formula	symmetry	case	functional	remark	result
CsRb₃Mn₂Sb₄	Amm2, #38	-	TASK	doubtful	near-Fermi-level density of states (DOS, window half-width ≈ 0.2 eV) 0.452 states/eV per atom
tetragonal TaRu	-	(100) in-plane biaxial strain of +0.5%	hybrid DFT (HSE06)	-	near-Fermi-level density of states (DOS, window half-width ≈ 0.2 eV) 0.633 states/eV per atom; average Fermi velocity 7.256 10⁵ m/s